hydroxylated α-cristobalite SiO2(101) (single silanols, 4.9 OH/nm²), band of the antisymmetric deformation of CH3 bonded to C (6 modes per cell) at the reacting site after the step O-H* + Hf(OEt)4 → O-Hf(OEt)3* + EtOH, supercell cross-section 1.6 nm²
functional: rev-vdW-DF2
remark: not checked against measurements; the product may have lower forms
IR intensity per cell with the field normal to the surface: 4.6 km/mol